Ni4Rh4Cu (space group I4/mmm) was studied in DFT-r2SCAN, where its volume-normalized absorption cross section of a small nanosphere in water (400–700 nm) equals 11 μm²/μm³ and its volume-normalized absorption cross section of a small nanosphere in water (700–1350 nm) equals 2.5 μm²/μm³. Within DFT-r2SCAN, BaSrIn (space group Pnma) is found to have a volume-normalized absorption cross section of a small nanosphere in water (400–700 nm) of 29 μm²/μm³ and a volume-normalized absorption cross section of a small nanosphere in water (700–1350 nm) of 6.9 μm²/μm³. Nb2W (space group I4/mmm) was studied in DFT-r2SCAN, where its volume-normalized absorption cross section of a small nanosphere in water (400–700 nm) equals 11 μm²/μm³ and its volume-normalized absorption cross section of a small nanosphere in water (700–1350 nm) equals 4.4 μm²/μm³. LaAgIn (space group P-6m2) was studied in DFT-r2SCAN, where its volume-normalized absorption cross section of a small nanosphere in water (400–700 nm) equals 22 μm²/μm³ and its volume-normalized absorption cross section of a small nanosphere in water (700–1350 nm) equals 5.5 μm²/μm³. HfTiMnFe (space group F-43m) was studied in DFT-r2SCAN, where its volume-normalized absorption cross section of a small nanosphere in water (400–700 nm) equals 16 μm²/μm³ and its volume-normalized absorption cross section of a small nanosphere in water (700–1350 nm) equals 8.4 μm²/μm³. Within DFT-r2SCAN, TbCr2Si2 (space group I4/mmm) is found to have a volume-normalized absorption cross section of a small nanosphere in water (400–700 nm) of 12 μm²/μm³ and a volume-normalized absorption cross section of a small nanosphere in water (700–1350 nm) of 5.1 μm²/μm³. Within DFT-r2SCAN, Ni2PtP (space group Cmcm) is found to have a volume-normalized absorption cross section of a small nanosphere in water (400–700 nm) of 17 μm²/μm³ and a volume-normalized absorption cross section of a small nanosphere in water (700–1350 nm) of 5.0 μm²/μm³. Within DFT-r2SCAN, CaLa2PdIn3Ge2 (space group Amm2) is found to have a volume-normalized absorption cross section of a small nanosphere in water (400–700 nm) of 14 μm²/μm³ and a volume-normalized absorption cross section of a small nanosphere in water (700–1350 nm) of 3.9 μm²/μm³. Within DFT-r2SCAN, Ca2LaMg2In2 (space group R-3m) is found to have a volume-normalized absorption cross section of a small nanosphere in water (400–700 nm) of 20 μm²/μm³ and a volume-normalized absorption cross section of a small nanosphere in water (700–1350 nm) of 6.0 μm²/μm³. ScZrSe2 (space group Imm2) was studied in DFT-r2SCAN, where its volume-normalized absorption cross section of a small nanosphere in water (400–700 nm) equals 15 μm²/μm³ and its volume-normalized absorption cross section of a small nanosphere in water (700–1350 nm) equals 5.6 μm²/μm³. LaPtGeO (space group P4/nmm) was studied in DFT-r2SCAN, where its volume-normalized absorption cross section of a small nanosphere in water (400–700 nm) equals 16 μm²/μm³ and its volume-normalized absorption cross section of a small nanosphere in water (700–1350 nm) equals 12 μm²/μm³. Within DFT-r2SCAN, La2Ni4ZnSb3 (space group P-4m2) is found to have a volume-normalized absorption cross section of a small nanosphere in water (400–700 nm) of 19 μm²/μm³ and a volume-normalized absorption cross section of a small nanosphere in water (700–1350 nm) of 8.3 μm²/μm³.